{"formula": "Hf2Os4SnSi(211)", "sg": "P4/mmm", "xc": "DFT (r2SCAN)", "remark": "may be polar", "surface energy [J/m2]": 2.53}